DFT results

crystal; symmetry; case; method; lowest optical-branch frequency at the BZ center (negative for an imaginary mode) [cm^-1]
MoAu6Zn; P4/mmm; -; MACE-MPA-0 (machine-learned potential); 54.29
SrBaAsI; R3m; ε_biax = +0.8% in the (11-20) plane; DFT (r2SCAN); 51.79